DFT results

a-InZnO (In:Zn = 1:5), O atom (bonded to 3 In and 1 Zn; to 2 In and 2 Zn without the defect; 2.19 Å from the defect) at interstitial H (charge -1; as a hydroxyl; nearest metals Zn at 2.4 Å, Zn at 2.4 Å, Zn at 2.6 Å, Zn at 2.8 Å and In at 2.9 Å) / LAK on r2SCAN geometries (remark: such values missed their lab check; a learned potential made the glass; it may ionize in a larger cell; metals trap two of the electrons, and in HSE06 such forms are almost never as stable as charge +1) / C_Q(¹⁷O) 2.01 MHz